Calculated properties

At the DFT-PBEsol level, the (10-11) surface of Zr2AlN in P63/mmc shows a surface energy of 1.88 J/m². According to DFT (LDA), a hexagonal Ti5Sn3(0001) slab in P63/mcm has a surface energy of 1.72 J/m². At the DFT (r2SCAN) level, the (121) surface of ZnInGaO4 in Imma shows a surface energy of 1.39 J/m². According to DFT (r2SCAN), the (510) surface of Pr3Ni6Si2 in Im-3m (no spin) has a surface energy of 1.40 J/m².